layered perovskite SRO214 (I4/mmm) was studied in vdW-DF-cx, where its computed band gap equals 0.00 eV.
A (010) slab of BaC2 (barium dicarbide) (C2/c) (d_slab = 4.7 Å) was studied in HSE06, where its computed band gap equals 3.90 eV.
A (100) slab of LaNiRuGe2 (I-4m2) (d_slab = 12.2 Å) was studied in SOGGA, where its computed band gap equals 0.00 eV.
A (100) slab of TiNi2Cu (Pmmn) (d_slab = 8.3 Å) was studied in HSE06, where its computed band gap equals 0.00 eV.
A (001) slab of Ti2TaNb8 (around 12 Å in thickness, indices relative to the ordered structure's axes, outermost Nb exchanged for V) was studied in PBEsol, where its computed band gap equals 0.00 eV.
Within BEEF-vdW, Zr5RhZn4 (P4/mmm) is found to have a computed band gap of 0.00 eV.
Within HISS, ZrSnS4 (P21/m) is found to have a computed band gap of 2.30 eV.
An ultrathin sheet of ScSb5Se6Te3 (Cm) (2-layer slab) was studied in HISS, where its computed band gap equals 0.61 eV.
An ultrathin sheet of In2Sb4Te9 (Cm) (2-layer slab) was studied in HSE06+D3, where its computed band gap equals 0.67 eV.
Within DSH, Mg3SeS2 (Pm) is found to have a computed band gap of 4.91 eV.
ordered Sn2CdTe1.5S1.5 (Amm2) was studied in optB86b-vdW, where its computed band gap equals 0.00 eV.
The (11-20) surface of In3GaTe4 (R-3m) (6.4 Å film) was studied in HSE06, where its computed band gap equals 0.00 eV.
YSeO3F (P21/c) was studied in PBEsol, where its computed band gap equals 4.28 eV.
A (10-10) slab of Zr3Ir2RhGa3 (P-62m) (d_slab = 12.4 Å) was studied in r2SCAN, where its computed band gap equals 0.00 eV.
Within HSEsol, a (110) slab of MnCo3Ga4 (P4/mmm) (d_slab = 5.9 Å) is found to have a computed band gap of 0.00 eV.
Rb2WClBr5 (I4mm) was studied in HSE06 (remark: doubtful), where its computed band gap equals 0.28 eV.
Within HSE06, FeCo3 (P-3m1) is found to have a computed band gap of 0.00 eV.
Within HSE06, the (010) surface of Ga2Si2O7 (P21/c) (9.4 Å film) is found to have a computed band gap of 4.49 eV.
Within MS1, the (110) surface of Ge2SnTe4 (C2/m) (11.6 Å film) is found to have a computed band gap of 0.00 eV.
Ti3VMo4Pd4 (I4mm) was studied in PBEsol, where its computed band gap equals 0.00 eV.
Within r²SCAN+D3(BJ), SnWMoSeS5 (Cm) is found to have a computed band gap of 0.00 eV.
Within HSE06, a (001) slab of Ti4Nb2Mo (~12 Å thick ({11-20} of the parent hexagonal lattice), outermost Nb replaced by Ta) is found to have a computed band gap of 0.00 eV.
A (001) slab of SnGe2 (Imma) (H-terminated 9.0 Å slab) was studied in HSE06, where its computed band gap equals 0.87 eV.
A (100) slab of Hf2ZrNbN4 (I-4m2) (d_slab = 11.2 Å) was studied in r2SCAN, where its computed band gap equals 0.00 eV.
A (100) slab of BaCoRhGe2 (I-4m2) (d_slab = 4.1 Å) was studied in r2SCAN, where its computed band gap equals 0.00 eV.
Within r2SCAN, UPt (Cmcm) is found to have a computed band gap of 0.00 eV. Experimentally, UPt (phase not stated) has a band gap of 0 eV (a metal, no gap).
Within HSE06, the (110) surface of GdPd2In (Fm-3m) (4.8 Å film) is found to have a computed band gap of 0.00 eV.
Within HSE06, a (11-20) slab of Zr2TiNbN4 (P-6m2) (d_slab = 7.6 Å) is found to have a computed band gap of 0.00 eV.
Within r2SCAN, Hf2TaTiV4Ge4 (Amm2) is found to have a computed band gap of 0.00 eV.
Within rVV10, ordered ZrS0.5SeTe0.5 (Cm) is found to have a computed band gap of 0.00 eV.
A (100) slab of LaAuGaAl2 (~9 Å slab cut parallel to {100} of the tetragonal parent structure, with In occupying the outermost Al sites) was studied in HSE12s, where its computed band gap equals 0.00 eV.
Within optB88-vdW, a sheet of HgGaTeI (P3m1) (2 layers) is found to have a computed band gap of 1.08 eV.